Calculated properties

r²SCAN + transition-state theory predicts that O vacancy in a-InGaZnO4 (quench rate 3 K/ps) (168-atom sample no. 6) (remark: a learned potential made the glass; not checked against measurements) has a log10 of the defect's diffusivity in cm²/s (at 100 °C, Fermi level at the conduction band minimum, with trapping at charge 0) of -19.4, a log10 of the defect's diffusivity in cm²/s (at 200 °C, Fermi level at the conduction band minimum, with trapping at charge 0) of -15.6, a log10 of the defect's diffusivity in cm²/s (at 300 °C, Fermi level at the conduction band minimum, with trapping at charge 0) of -13.1 and a log10 of the defect's diffusivity in cm²/s (at 400 °C, Fermi level at the conduction band minimum, with trapping at charge 0) of -11.4.

HSE06 (relaxed in HSE06) + transition-state theory with r²SCAN prefactors predicts that H interstitial in 2:3:1 (In:Ga:Zn) amorphous In-Ga-Zn oxide (174-atom sample no. 4) (remark: a learned potential made the glass; the activation energy is too high, to judge by measurements) has a log10 of the defect's diffusivity in cm²/s (charge +1, at 100 °C) of -18.9, a log10 of the defect's diffusivity in cm²/s (charge +1, at 200 °C) of -15.4, a log10 of the defect's diffusivity in cm²/s (charge +1, at 300 °C) of -13.1 and a log10 of the defect's diffusivity in cm²/s (charge +1, at 400 °C) of -11.5.

r²SCAN + transition-state theory gives H interstitial in 1:4:1 (In:Ga:Zn) amorphous In-Ga-Zn oxide (174-atom sample no. 2) (remark: a learned potential made the glass; the activation energy is too high, to judge by measurements) a log10 of the defect's diffusivity in cm²/s (charge +1, at 100 °C) of -18.7, a log10 of the defect's diffusivity in cm²/s (charge +1, at 200 °C) of -15.1, a log10 of the defect's diffusivity in cm²/s (charge +1, at 300 °C) of -12.8 and a log10 of the defect's diffusivity in cm²/s (charge +1, at 400 °C) of -11.1.

HISS + transition-state theory with r²SCAN prefactors predicts that oxygen vacancy in amorphous indium–gallium–zinc oxide (In:Ga:Zn atomic ratio 3:2:1) (174-atom sample no. 8) (remark: a learned potential made the glass; not checked against measurements) has a log10 of the defect's diffusivity in cm²/s (at 100 °C, Fermi level at the conduction band minimum, with trapping at charge 0) of -28.6, a log10 of the defect's diffusivity in cm²/s (at 200 °C, Fermi level at the conduction band minimum, with trapping at charge 0) of -22.7, a log10 of the defect's diffusivity in cm²/s (at 300 °C, Fermi level at the conduction band minimum, with trapping at charge 0) of -18.8 and a log10 of the defect's diffusivity in cm²/s (at 400 °C, Fermi level at the conduction band minimum, with trapping at charge 0) of -16.1.

HSE06 + transition-state theory with r²SCAN prefactors predicts that a-In2O3 containing one V_O (180-atom sample no. 4) (remark: a learned potential made the glass; not checked against measurements; the highest saddle's energy is only estimated) has a log10 of the defect's diffusivity in cm²/s (charge +2, at 100 °C) of -16.6, a log10 of the defect's diffusivity in cm²/s (charge +2, at 200 °C) of -13.3, a log10 of the defect's diffusivity in cm²/s (charge +2, at 300 °C) of -11.2 and a log10 of the defect's diffusivity in cm²/s (charge +2, at 400 °C) of -9.7.

r²SCAN + transition-state theory predicts that H interstitial in 2:2:1 (In:Ga:Zn) amorphous In-Ga-Zn oxide (168-atom sample no. 7) (remark: a learned potential made the glass; the activation energy is too high, to judge by measurements) has a log10 of the defect's diffusivity in cm²/s (charge +1, at 100 °C) of -17.2, a log10 of the defect's diffusivity in cm²/s (charge +1, at 200 °C) of -13.9, a log10 of the defect's diffusivity in cm²/s (charge +1, at 300 °C) of -11.7 and a log10 of the defect's diffusivity in cm²/s (charge +1, at 400 °C) of -10.2.

r²SCAN + transition-state theory predicts that H interstitial in 2:1:3 (In:Ga:Zn) amorphous In-Ga-Zn oxide (162-atom sample no. 5) (remark: a learned potential made the glass; the activation energy is too high, to judge by measurements) has a log10 of the defect's diffusivity in cm²/s (charge +1, at 100 °C) of -20.9, a log10 of the defect's diffusivity in cm²/s (charge +1, at 200 °C) of -16.8, a log10 of the defect's diffusivity in cm²/s (charge +1, at 300 °C) of -14.1 and a log10 of the defect's diffusivity in cm²/s (charge +1, at 400 °C) of -12.2.

HSE06 (relaxed in HSE06) + transition-state theory with r²SCAN prefactors predicts that H_i defect in amorphous In-Zn oxide, cation ratio In:Zn = 1:3 (mean over samples) (remark: a learned potential made the glass; the activation energy is too high, to judge by measurements) has a log10 of the defect's diffusivity in cm²/s (at 100 °C, Fermi level at the conduction band minimum, with trapping at charge -1) of -18.9, a log10 of the defect's diffusivity in cm²/s (at 200 °C, Fermi level at the conduction band minimum, with trapping at charge -1) of -15.1, a log10 of the defect's diffusivity in cm²/s (at 300 °C, Fermi level at the conduction band minimum, with trapping at charge -1) of -12.7 and a log10 of the defect's diffusivity in cm²/s (at 400 °C, Fermi level at the conduction band minimum, with trapping at charge -1) of -11.0.

DD-PBE0 + transition-state theory with r²SCAN prefactors gives oxygen vacancy in amorphous indium–gallium–zinc oxide (In:Ga:Zn atomic ratio 1:2:1) (171-atom sample no. 5) (remark: a learned potential made the glass; not checked against measurements; corrected for the glass's own relaxation) a log10 of the defect's diffusivity in cm²/s (charge +2, at 100 °C) of -23.2, a log10 of the defect's diffusivity in cm²/s (charge +2, at 200 °C) of -18.4, a log10 of the defect's diffusivity in cm²/s (charge +2, at 300 °C) of -15.4 and a log10 of the defect's diffusivity in cm²/s (charge +2, at 400 °C) of -13.2.

HISS + transition-state theory with r²SCAN prefactors predicts that H interstitial in 10:1:1 (In:Ga:Zn) amorphous In-Ga-Zn oxide (177-atom sample no. 4) (remark: a learned potential made the glass; the activation energy is too high, to judge by measurements) has a log10 of the defect's diffusivity in cm²/s (charge +1, at 100 °C) of -23.1, a log10 of the defect's diffusivity in cm²/s (charge +1, at 200 °C) of -18.7, a log10 of the defect's diffusivity in cm²/s (charge +1, at 300 °C) of -15.9 and a log10 of the defect's diffusivity in cm²/s (charge +1, at 400 °C) of -13.8.

HSE06 (relaxed in HSE06) + transition-state theory with r²SCAN prefactors predicts that oxygen vacancy in amorphous indium–zinc oxide (In:Zn atomic ratio 2:1) (168-atom sample no. 8) (remark: a learned potential made the glass; not checked against measurements; the highest saddle's energy is only estimated; corrected for the glass's own relaxation) has a log10 of the defect's diffusivity in cm²/s (charge +2, at 100 °C) of -21.8, a log10 of the defect's diffusivity in cm²/s (charge +2, at 200 °C) of -17.0, a log10 of the defect's diffusivity in cm²/s (charge +2, at 300 °C) of -13.8 and a log10 of the defect's diffusivity in cm²/s (charge +2, at 400 °C) of -11.7.

HSE06 (relaxed in HSE06) + transition-state theory with r²SCAN prefactors gives an O vacancy in amorphous In-Ga oxide (In:Ga = 1:2) (180-atom sample no. 3) (remark: a learned potential made the glass; not checked against measurements) a log10 of the defect's diffusivity in cm²/s (at 100 °C, Fermi level at the conduction band minimum, with trapping at charge 0) of -14.7, a log10 of the defect's diffusivity in cm²/s (at 200 °C, Fermi level at the conduction band minimum, with trapping at charge 0) of -11.8, a log10 of the defect's diffusivity in cm²/s (at 300 °C, Fermi level at the conduction band minimum, with trapping at charge 0) of -10.0 and a log10 of the defect's diffusivity in cm²/s (at 400 °C, Fermi level at the conduction band minimum, with trapping at charge 0) of -8.8.

HSE06 (relaxed in HSE06) + transition-state theory with r²SCAN prefactors predicts that H_i in amorphous Ga2O3 (mean over samples) (remark: a learned potential made the glass; the activation energy is too high, to judge by measurements) has a log10 of the defect's diffusivity in cm²/s (charge +1, at 100 °C) of -19.1, a log10 of the defect's diffusivity in cm²/s (charge +1, at 200 °C) of -15.4, a log10 of the defect's diffusivity in cm²/s (charge +1, at 300 °C) of -13.0 and a log10 of the defect's diffusivity in cm²/s (charge +1, at 400 °C) of -11.3.

HSE06 (relaxed in HSE06) + transition-state theory with r²SCAN prefactors predicts that an O vacancy in amorphous Ga-Zn oxide (Ga:Zn = 1:5) (150-atom sample no. 4) (remark: a learned potential made the glass; not checked against measurements) has a log10 of the defect's diffusivity in cm²/s (at 100 °C, Fermi level at the conduction band minimum, with trapping at charge 0) of -23.9, a log10 of the defect's diffusivity in cm²/s (at 200 °C, Fermi level at the conduction band minimum, with trapping at charge 0) of -19.0, a log10 of the defect's diffusivity in cm²/s (at 300 °C, Fermi level at the conduction band minimum, with trapping at charge 0) of -15.7 and a log10 of the defect's diffusivity in cm²/s (at 400 °C, Fermi level at the conduction band minimum, with trapping at charge 0) of -13.4.

r²SCAN + transition-state theory gives H_i defect in amorphous In-Ga oxide, cation ratio In:Ga = 1:1 (180-atom sample no. 6) (remark: a learned potential made the glass; the activation energy is too high, to judge by measurements) a log10 of the defect's diffusivity in cm²/s (charge +1, at 100 °C) of -19.8, a log10 of the defect's diffusivity in cm²/s (charge +1, at 200 °C) of -15.8, a log10 of the defect's diffusivity in cm²/s (charge +1, at 300 °C) of -13.2 and a log10 of the defect's diffusivity in cm²/s (charge +1, at 400 °C) of -11.4.

DD-PBE0 + transition-state theory with r²SCAN prefactors gives an O vacancy in amorphous In-Ga-Zn oxide (In:Ga:Zn = 5:1:6) (162-atom sample no. 4) (remark: a learned potential made the glass; not checked against measurements) a log10 of the defect's diffusivity in cm²/s (charge +2, at 100 °C) of -18.7, a log10 of the defect's diffusivity in cm²/s (charge +2, at 200 °C) of -15.0, a log10 of the defect's diffusivity in cm²/s (charge +2, at 300 °C) of -12.6 and a log10 of the defect's diffusivity in cm²/s (charge +2, at 400 °C) of -10.9.

HISS + transition-state theory with r²SCAN prefactors predicts that oxygen vacancy in amorphous indium–gallium–zinc oxide (In:Ga:Zn atomic ratio 1:3:2) (168-atom sample no. 2) (remark: a learned potential made the glass; not checked against measurements) has a log10 of the defect's diffusivity in cm²/s (charge +2, at 100 °C) of -30.9, a log10 of the defect's diffusivity in cm²/s (charge +2, at 200 °C) of -24.5, a log10 of the defect's diffusivity in cm²/s (charge +2, at 300 °C) of -20.4 and a log10 of the defect's diffusivity in cm²/s (charge +2, at 400 °C) of -17.5.

r²SCAN + transition-state theory predicts that H_i defect in amorphous Ga-Zn oxide, cation ratio Ga:Zn = 5:1 (mean over samples) (remark: a learned potential made the glass; the activation energy is too high, to judge by measurements) has a log10 of the defect's diffusivity in cm²/s (at 100 °C, Fermi level at the conduction band minimum, with trapping at charge -1) of -18.6, a log10 of the defect's diffusivity in cm²/s (at 200 °C, Fermi level at the conduction band minimum, with trapping at charge -1) of -15.0, a log10 of the defect's diffusivity in cm²/s (at 300 °C, Fermi level at the conduction band minimum, with trapping at charge -1) of -12.6 and a log10 of the defect's diffusivity in cm²/s (at 400 °C, Fermi level at the conduction band minimum, with trapping at charge -1) of -10.9.

HSE06 + transition-state theory with r²SCAN prefactors gives an O vacancy in amorphous In-Zn oxide (In:Zn = 1:2) (156-atom sample no. 2) (remark: a learned potential made the glass; not checked against measurements; corrected for the glass's own relaxation) a log10 of the defect's diffusivity in cm²/s (at 300 °C, Fermi level at the conduction band minimum, with trapping at charge 0) of -10.5 and a log10 of the defect's diffusivity in cm²/s (at 400 °C, Fermi level at the conduction band minimum, with trapping at charge 0) of -9.1.

HISS + transition-state theory with r²SCAN prefactors gives H interstitial in 1:3:6 (In:Ga:Zn) amorphous In-Ga-Zn oxide (154-atom sample no. 8) (remark: a learned potential made the glass; the activation energy is too high, to judge by measurements) a log10 of the defect's diffusivity in cm²/s (charge +1, at 100 °C) of -18.3, a log10 of the defect's diffusivity in cm²/s (charge +1, at 200 °C) of -14.6, a log10 of the defect's diffusivity in cm²/s (charge +1, at 300 °C) of -12.2 and a log10 of the defect's diffusivity in cm²/s (charge +1, at 400 °C) of -10.6.

DD-PBE0 + transition-state theory with r²SCAN prefactors predicts that oxygen vacancy in amorphous indium–gallium oxide (In:Ga atomic ratio 2:1) (mean over samples) (remark: a learned potential made the glass; not checked against measurements) has a log10 of the defect's diffusivity in cm²/s (charge +2, at 100 °C) of -19.0, a log10 of the defect's diffusivity in cm²/s (charge +2, at 200 °C) of -15.2, a log10 of the defect's diffusivity in cm²/s (charge +2, at 300 °C) of -12.7 and a log10 of the defect's diffusivity in cm²/s (charge +2, at 400 °C) of -11.0.

HSE06 (relaxed in HSE06) + transition-state theory with r²SCAN prefactors gives oxygen vacancy in amorphous gallium–zinc oxide (Ga:Zn atomic ratio 1:2) (156-atom sample no. 7) (remark: a learned potential made the glass; not checked against measurements; corrected for the glass's own relaxation) a log10 of the defect's diffusivity in cm²/s (charge +2, at 100 °C) of -20.4, a log10 of the defect's diffusivity in cm²/s (charge +2, at 200 °C) of -16.1, a log10 of the defect's diffusivity in cm²/s (charge +2, at 300 °C) of -13.4 and a log10 of the defect's diffusivity in cm²/s (charge +2, at 400 °C) of -11.5.

r²SCAN + transition-state theory gives an O vacancy in amorphous In-Ga-Zn oxide (In:Ga:Zn = 1:1:2) (162-atom sample no. 2) (remark: a learned potential made the glass; not checked against measurements) a log10 of the defect's diffusivity in cm²/s (charge +2, at 100 °C) of -19.0, a log10 of the defect's diffusivity in cm²/s (charge +2, at 200 °C) of -15.2, a log10 of the defect's diffusivity in cm²/s (charge +2, at 300 °C) of -12.7 and a log10 of the defect's diffusivity in cm²/s (charge +2, at 400 °C) of -11.1.

DD-PBE0 + transition-state theory with r²SCAN prefactors predicts that H_i defect in amorphous In-Zn oxide, cation ratio In:Zn = 1:1 (162-atom sample no. 6) (remark: a learned potential made the glass; the activation energy is too high, to judge by measurements; the highest saddle's energy is only estimated) has a log10 of the defect's diffusivity in cm²/s (charge +1, at 100 °C) of -16.0, a log10 of the defect's diffusivity in cm²/s (charge +1, at 200 °C) of -13.0, a log10 of the defect's diffusivity in cm²/s (charge +1, at 300 °C) of -11.2 and a log10 of the defect's diffusivity in cm²/s (charge +1, at 400 °C) of -9.9.